DFT results

Pt-Ag compound Pt4Ag5 (I4/mmm) by r²SCAN → formation energy 0.00 eV/atom